DFT results

A-lanthanum oxide, F–N defect pair (F_O–N_O), charge -1, spin 1/2, on the O site with 6 La at a mean 2.73 Å and the O site with 4 La at a mean 2.39 Å, about Cs symmetry, nucleus: La with 6 O at 2.37 to 2.97 Å and 1 N at 2.40 Å, 3.82 Å from the atom with the most spin by DFT-HSE06 (remark: hardly checked against measurements for such a metal; this charge is never the stable one; the defect's images may have set the spin's place; the orbital term is left out, and may be large; the isotropic part lacks core polarization) -> isotropic HFCC for lanthanum-139 -7.29 MHz, ¹³⁹La dipolar hyperfine term A_dip (A∥ = A_iso + 2A_dip) 5.68 MHz